Computed values

[r²SCAN+rVV10] wurtzite-structure AlN containing 12.5 at.% zinc and 12.5 at.% silicon relative to total cations, stress-free, one quasi-random Al36Zn6Si6N48 cell, uniform polarization reversal through the layered hexagonal structure: volume per cation site (at the transition state) = 19.55 Å³, c/a ratio (at the transition state) = 1.273, calculated band gap (at the transition state) = 2.62 eV
[r²SCAN+rVV10] polar orthorhombic (Pca21) ZrO2 with La on 3.12% of the cation sites and F on 1.56% of the anion sites, stress-free, one quasi-random Zr31LaO63F cell, uniform polarization reversal with the polar and spacer layers swapping roles: volume per cation site (at the transition state) = 34.43 Å³, calculated band gap (at the transition state) = 4.61 eV
[r²SCAN+rVV10] ZrO₂ (polar orthorhombic, No. 29) doped with Y and Nb on 6.25% and 6.25% of the cation sites respectively, (001) film at 0% biaxial strain, one quasi-random Zr28Y2Nb2O64 cell, uniform polarization reversal through the tetragonal structure: volume per cation site (at the transition state) = 34.14 Å³, calculated band gap (at the transition state) = 3.77 eV
[r²SCAN+rVV10] layered hexagonal (held flat) AlN with La on 8.33% of the cation sites, clamped to the wurtzite phase's (0001) plane at -1% biaxial strain, one quasi-random Al44La4N48 cell: volume per cation site = 21.35 Å³, c/a ratio = 1.581, mean in-plane stress (positive if tensile) = -23.6 GPa
[r²SCAN+rVV10] wurtzite-structure GaN containing 12.5 at.% zinc and 12.5 at.% titanium relative to total cations, stress-free, one quasi-random Ga36Zn6Ti6N48 cell, lowest unconstrained path found for polarization reversal in 48 formula units: volume per cation site (at the transition state) = 23.50 Å³, c/a ratio (at the transition state) = 1.626, calculated band gap (at the transition state) = 1.58 eV
[r²SCAN+rVV10] h-BN-like bulk GaN (layers kept flat) with 4.17% cation-site Be and 4.17% anion-site O substitution, stress-free, one quasi-random Ga46Be2N46O2 cell: volume per cation site = 22.05 Å³, c/a ratio = 1.446
[r²SCAN+rVV10] wurtzite GaN with B on 16.7% of the cation sites, stress-free, one quasi-random Ga40B8N48 cell, lowest unconstrained path found for polarization reversal in 48 formula units: volume per cation site (at the transition state) = 21.12 Å³, c/a ratio (at the transition state) = 1.672, calculated band gap (at the transition state) = 2.45 eV
[r²SCAN+rVV10] w-GaN:Sc with Sc at 25% of cation sites, (0001) film at +1% biaxial strain, one quasi-random Ga36Sc12N48 cell, uniform polarization reversal through the layered hexagonal structure: volume per cation site (at the transition state) = 22.63 Å³, c/a ratio (at the transition state) = 1.455, calculated band gap (at the transition state) = 2.32 eV
[r²SCAN+rVV10] Y,Ge-codoped t-ZrO₂ (P42/nmc) with 6.25% Y and 3.12% Ge on the cation sublattice and 1.56% of O sites vacant for charge compensation, stress-free, one quasi-random Zr29Y2GeO63 cell: volume per cation site = 33.61 Å³
[r²SCAN+rVV10] polar orthorhombic (Pca21) HfO2 with Ba on 3.12% of the cation sites and compensating vacancies on 1.56% of the O sites, (111) film at -1% biaxial strain, one quasi-random Hf31BaO63 cell: volume per cation site = 33.00 Å³, mean polar displacement of the anions from their fluorite sites = 0.298 Å, mean in-plane stress (positive if tensile) = -4.3 GPa
[r²SCAN+rVV10] wurtzite-structure GaN containing 8.33 at.% zinc and 4.17 at.% tantalum relative to total cations, stress-free, one quasi-random Ga42Zn4Ta2N48 cell: volume per cation site = 22.94 Å³, c/a ratio = 1.625, mean internal parameter u = 0.3770
[r²SCAN+rVV10] polar orthorhombic (Pca21) Hf0.5Zr0.5O2, stress-free, one quasi-random Hf16Zr16O64 cell, lowest unconstrained path found for polarization reversal in 32 formula units: volume per cation site (at the transition state) = 33.22 Å³, calculated band gap (at the transition state) = 4.61 eV
[r²SCAN+rVV10] AlN (wurtzite), B content 8.33% of all cation sites, B in alternate (0001) layers only, stress-free, Al44B4N48 cell: volume per cation site = 19.92 Å³, c/a ratio = 1.601, mean internal parameter u = 0.3813
[r²SCAN+rVV10] rock-salt phase of Al₀.₆₇Sc₀.₃₃N containing 12.5 at.% Zn (cation basis) with a compensating N-site vacancy fraction of 4.17%, stress-free, one quasi-random Al26Sc16Zn6N46 cell: volume per cation site = 19.22 Å³
[r²SCAN+rVV10] B3 (zinc blende) AlN containing 6.25 at.% substitutional Zn (cation-site basis) and 2.08% compensating V_N (N-site basis), stress-free, one quasi-random Al45Zn3N47 cell: volume per cation site = 21.09 Å³
[r²SCAN+rVV10] Y,Sc-codoped t-ZrO₂ (P42/nmc) with 6.25% Y and 6.25% Sc on the cation sublattice and 3.12% of O sites vacant for charge compensation, stress-free, one quasi-random Zr28Y2Sc2O62 cell: volume per cation site = 33.51 Å³
[r²SCAN+rVV10] Gd:ZrO₂ in the antipolar Pbca phase, 6.25 cation% Gd, with compensating V_O on 1.56% of O sites, clamped to the polar phase's (111) plane at -2% biaxial strain, in its own lowest orientation, one quasi-random Zr30Gd2O63 cell: volume per cation site = 33.38 Å³, mean in-plane stress (positive if tensile) = -7.4 GPa
[r²SCAN+rVV10] Sr:HfO₂ in the antipolar Pbca phase, 3.12 cation% Sr, with compensating V_O on 1.56% of O sites, stress-free, one quasi-random Hf31SrO63 cell: volume per cation site = 33.21 Å³
[r²SCAN+rVV10] polar orthorhombic ZrO₂ with Ce substituting for 6.25% of the cations, (111) film at -3% biaxial strain, one quasi-random Zr30Ce2O64 cell, uniform polarization reversal through the tetragonal structure: volume per cation site (at the transition state) = 33.67 Å³, calculated band gap (at the transition state) = 2.65 eV
[r²SCAN+rVV10] Lu-doped rocksalt GaN with 41.7% of the cation sites substituted, stress-free, one quasi-random Ga28Lu20N48 cell: volume per cation site = 22.80 Å³
[r²SCAN+rVV10] tetragonal (P42/nmc) ZrO2 with Er on 6.25% of the cation sites and compensating vacancies on 1.56% of the O sites, clamped to the polar phase's (001) plane at 0% biaxial strain, in its own lowest orientation, one quasi-random Zr30Er2O63 cell: volume per cation site = 34.10 Å³, mean in-plane stress (positive if tensile) = 2.1 GPa
[r²SCAN+rVV10] polar orthorhombic HfO₂ (space group 29) with cation-site In at 6.25% and compensating O vacancies on 1.56% of the O sublattice, stress-free, one quasi-random Hf30In2O63 cell, lowest unconstrained path found for polarization reversal in 32 formula units: volume per cation site (at the transition state) = 33.35 Å³, calculated band gap (at the transition state) = 4.24 eV
[r²SCAN+rVV10] Pca2₁ HfO₂ with Zr on 75% of cation sites, the dopants filling neighbouring cation planes one after another along a, stress-free, Zr24Hf8O64 cell, lowest unconstrained path found for polarization reversal in 32 formula units: volume per cation site (at the transition state) = 33.78 Å³, calculated band gap (at the transition state) = 4.70 eV
[r²SCAN+rVV10] Hf₀.₅Zr₀.₅O₂ (polar orthorhombic, No. 29) doped with Lu and Ta on 12.5% and 12.5% of the cation sites respectively, stress-free, one quasi-random Hf12Zr12Lu4Ta4O64 cell: volume per cation site = 33.54 Å³, mean polar displacement of the anions from their fluorite sites = 0.288 Å
[r²SCAN+rVV10] Lu:HfO₂ in the non-polar Pbcn phase, with Lu on 6.25% of cation sites and compensating V_O on 1.56% of O sites, stress-free, one quasi-random Hf30Lu2O63 cell: volume per cation site = 36.28 Å³
[r²SCAN+rVV10] antipolar orthorhombic (Pbca) ZrO2, clamped to the polar phase's (111) plane at 0% biaxial strain, in its own lowest orientation: volume per cation site = 33.74 Å³, mean in-plane stress (positive if tensile) = 1.0 GPa
[r²SCAN+rVV10] polar orthorhombic HfO₂ (space group 29) with cation-site Al at 6.25% and compensating O vacancies on 1.56% of the O sublattice, (001) film at +2% biaxial strain, one quasi-random Hf30Al2O63 cell: volume per cation site = 33.81 Å³, mean polar displacement of the anions from their fluorite sites = 0.216 Å, mean in-plane stress (positive if tensile) = 7.7 GPa
[r²SCAN+rVV10] w-GaN:B with B at 16.7% of cation sites, (0001) film at 0% biaxial strain, one quasi-random Ga40B8N48 cell, uniform polarization reversal through the layered hexagonal structure: volume per cation site (at the transition state) = 21.75 Å³, c/a ratio (at the transition state) = 1.735, calculated band gap (at the transition state) = 2.31 eV
[r²SCAN+rVV10] wurtzite-structure AlN containing 25 at.% strontium and 25 at.% titanium relative to total cations, stress-free, one quasi-random Al24Sr12Ti12N48 cell: volume per cation site = 25.78 Å³, c/a ratio = 1.551, mean internal parameter u = 0.3917
[r²SCAN+rVV10] ZrO₂ (polar orthorhombic, No. 29) doped with Lu and Nb on 6.25% and 6.25% of the cation sites respectively, stress-free, one quasi-random Zr28Lu2Nb2O64 cell, uniform polarization reversal with the polar and spacer layers swapping roles (remark: the band's highest image may be no saddle; another path to the same state is lower): volume per cation site (at the transition state) = 36.75 Å³, calculated band gap (at the transition state) = 4.02 eV
[r²SCAN+rVV10] antipolar orthorhombic (Pbca) ZrO2 with Ge on 6.25% of the cation sites, clamped to the polar phase's (001) plane at -2% biaxial strain, in its own lowest orientation, one quasi-random Zr30Ge2O64 cell: volume per cation site = 32.78 Å³, mean in-plane stress (positive if tensile) = -5.6 GPa
[r²SCAN+rVV10] w-Al₀.₇₅Sc₀.₂₅N:La with La at 8.33% of cation sites, (0001) film at -1% biaxial strain, one quasi-random Al32Sc12La4N48 cell, lowest unconstrained path found for polarization reversal in 48 formula units: volume per cation site (at the transition state) = 23.95 Å³, c/a ratio (at the transition state) = 1.598, calculated band gap (at the transition state) = 2.98 eV